crystal; symmetry; system; functional; remark; result; measured
FeNi3; Pmmm; -; SCAN; -; magnetic moment 1.25 Bohr magnetons per atom; FeNi3 (Cu3Au type, Pm-3m): saturation moment per atom = 1.2 μB (0 K, ordered state)
Zn3S2Se; Cc; -1.6% uniaxial strain along [100]; PET-OMat-S (machine-learned potential); -; "E_strained − E_unstrained 1.429 meV per atom; σ (uniaxial, tension positive) -1.343 GPa"; -
CdZnSe2; P3m1, No. 156; -; PET-OMAD-S+D3(BJ) (machine-learned potential); -; minimum optical phonon frequency ω_min at the Γ point (imaginary modes negative) 37.16 cm⁻¹; -
LaYO3; P3m1; -; r2SCAN; without LO-TO splitting; ω_max(Γ) 492 cm⁻¹; -
K2TaNbO6; R3m, No. 160; at 6 GPa; PBEsol; -; atomic volume 12.3 Å^3/atom; -
GeSn5N8; F-43m, No. 216; -; PBEsol; -; atomic volume 12.7 Å^3/atom; -
BaSrHf2O6; P4/mmm, No. 123; P4/mmm order with 67% unlike pairs; PBE; doubtful: it includes the strain energy of another functional's geometry; E − E(P4/mmm order, 33% unlike pairs) 1.686 meV per atom; -
ZnSnO2; P4mm; -; revPBE+D3; -; direction-averaged hole mass mh (harmonic mean) 1.083 mₑ; -
infinite-layer SrFeO2; -; -; PBEsol; doubtful: it includes the strain energy of another functional's geometry; ΔHf -2.02 eV per atom; -
Rb2TlSbCl6; Fm-3m, No. 225; -; PET-OMAD-S (machine-learned potential); -; ΔHf -1.35 eV per atom; -
Cd2HgSe3; P3m1, No. 156; -; r²SCANh; -; calculated energy gap 0.85 eV; -
Rb2PdAgF6; I4/mmm; -1% uniaxial strain along [001]; r2SCAN; -; calculated energy gap 0.00 eV; -